Simulation summary

Formula; Space group; Functional; N(EF) [per eV per atom]
AgGa; P-6m2; DFT-r2SCAN; 0.25
Fe7Pt6; R-3m; DFT-r2SCAN; 0.52
BaAl2Ge2; Pnma; DFT-r2SCAN; 0.051
La6P5Se; C2/m; r²SCAN+rVV10; 0.20
CrNi2Rh; Pmm2; DFT-r2SCAN; 0.98
ZrTi5Ir6; Immm; DFT-r2SCAN; 0.65
WAl12; Im-3; DFT-r2SCAN; 0.27
LaPd6Te2; I4mm; DFT-r2SCAN; 0.40